First-principles data

Q: What does PBEsol on rescaled r2SCAN geometries give for a free-standing 1.09 nm thick (110) film of Ir (Fm-3m) (8 atomic layers, with 9.5 Cl atoms/nm² adsorbed in an ordered layer on the top face, 300 K, current along [001]) (remark: not checked against measurements; functionals differ widely on its moments; the adsorbed atoms are so close that they probably repel and overlap; for the clean film: a lower magnetic state may have been missed)?
A: The G_bal/G_bal,clean along the same crystal direction is 0.796.

Q: What does optB88-vdW//rev-vdW-DF2 give for Mo(PF) adsorbed on the Mo(110) surface (remark: the same calculation in rev-vdW-DF2 missed its lab check; some starts fell apart, so it may be short-lived)?
A: The formation energy relative to Mo(s), HF(g), PH3(g) and H2(g) is -1.57 eV.

Task: estimate the r2SCAN result for Pb on Si's site in Si2ON2 (Cmc21).
Answer: nearest-neighbour Pb–N distance, charge state -4 2.32 Å and off-center displacement of Pb (charge state -4) 1.64 Å

Task: estimate the r2SCAN ΔSCF result for an N atom (bonded to 6 Ti at 2.11 to 2.13 Å; 4.2 Å into the electrode from the electrode's outer plane) in a stack of a-Al2O3 between two TiN(001) contacts (remark: atoms' shifts narrowly missed their lab check; one small model of the interface; the stack has a lower, rebuilt form).
Answer: N 1s core-level binding energy referenced to E_F and calibrated against one experimental peak 397.13 eV and shift in N 1s binding energy from its average over the electrode's interior nitrogen atoms 0.00 eV

Q: What does PBEsol on HSE06 geometries give for a vacancy of Si next to interstitial O in β-Si3N4 (P63/m) (charge +3, spin 1/2, about C1 symmetry, nucleus: Si with 4 N at 1.71 to 1.77 Å, 2.68 Å from the atom with the most spin) (remark: the isotropic part lacks core polarization)?
A: The ²⁹Si a_iso is -38.1 MHz and the axial component b of the ²⁹Si hyperfine tensor (A∥ = a + 2b) is -3.63 MHz.

Q: What does LAK on r2SCAN geometries give for an In atom (neighbours O at 2.07, 2.14, 2.17 and 2.17 Å; nearest metal In at 3.02 Å; 2.03 Å from the defect) with the most spin in its sphere at an O vacancy (charge +1; the missing O was bonded to 3 In; nearest metals In at 2.0 Å, In at 2.2 Å, In at 2.3 Å, Ga at 3.3 Å and Ga at 3.7 Å) in amorphous InGaZnO4 of low density (4.75 g/cm³) (remark: a learned potential made the glass; this form is never the stable one in HSE06)?
A: The integrated s spin density within the atom's PAW sphere is 0.087 electrons, the p-orbital spin population in the atom's PAW sphere is 0.052 electrons and the d component of the site-projected spin magnetisation (PAW sphere) is 0.010 electrons.

Task: estimate the scalar-relativistic PBE0 result for the Li + F system (two neutral atoms in free space) (lowest-lying state found, classical elastic scattering, repulsive part of the interaction, vs. relative kinetic energy) (remark: not checked against measurements).
Answer: σ_MT(E = 100 eV) 0.959 Å², σ_MT(E = 300 eV) 0.392 Å², σ_MT(E = 1000 eV) 0.135 Å² and σ_MT(E = 3000 eV) 0.0403 Å²

Task: estimate the HSE06 on r2SCAN+rVV10 geometries result for antipolar orthorhombic (Pbca) ZrO2 with Gd on 6.25% of the cation sites and compensating vacancies on 1.56% of the O sites (clamped to the polar phase's (111) plane at -2% biaxial strain, in its own lowest orientation, one quasi-random Zr30Gd2O63 cell) (remark: not checked against measurements; the polar phase is strongly distorted).
Answer: relative energy with respect to the ferroelectric Pca2_1 film 4.1 meV per formula unit

Q: What does PBEsol on r2SCAN+rVV10 geometries give for a capacitor stack at 0 V (film: wurtzite AlN (0001), both electrodes: B-terminated ZrB2 (0001)) (single-domain film of 8 cation layers, abrupt interfaces, AlB2-type ZrB2 coherently strained to the film) (remark: the same calculation in r2SCAN+rVV10 missed its lab check; includes any change in the interface's bonding)?
A: The change in electron barrier height on polarisation reversal (pointing away from the electrode minus towards it) is -1.33 eV.

Task: estimate the r2SCAN+rVV10 result for a slab model of the orthorhombic Pca21 HfO2 (111) surface (free-standing, 5 cation layers) (polarization along c, H2O adsorbed on both sides, 6 per side per 45 Å² surface cell) (remark: not checked against measurements; includes the effect of the field from its faces' net charge).
Answer: slab energy in excess of the bulk crystal and free H2O at 0 K, divided by the total area of both surfaces -0.673 J m-2 and energy above the monoclinic bulk (space group P21/c), with H2O referenced to the free molecule at 0 K -143.8 meV per cation

Task: estimate the PBEsol ΔSCF on HSE06 geometries result for a Si atom (bonded to 3 Si at 2.35 to 2.41 Å; 0.0 Å from the defect's centre; 0.9 Å into the Si from the interface) at a Si dangling bond (backed by three Si, a model of the Pb1 centre) (charge -1; 0.9 Å into the Si from the interface) in a stack of SiO2 on Si(001) (model 2) (remark: atoms' shifts narrowly missed their lab check; one small model of the interface; the frozen core made Si's shifts 12% too large in test molecules).
Answer: Si 2p binding energy minus its mean over interior atoms of the silicon without the defect -1.30 eV, initial-state term of the Si 2p XPS chemical shift, measured from the mean peak position within the Si layer of the defect-free model -1.31 eV and final-state relaxation part of the Si 2p chemical shift vs. the average line inside defect-free silicon 0.01 eV

Q: What does PBEsol on rescaled r2SCAN geometries give for cleavage through a sheet of In on Al sites in the (111) plane of Al (Fm-3m) (3.63 In per nm² or 1 per 4 primitive cells of the plane, neutral cell, cut between atomic planes 2.30 Å apart) (remark: not checked against measurements)?
A: The ideal work of separation to form two relaxed surfaces is 1.518 J m-2.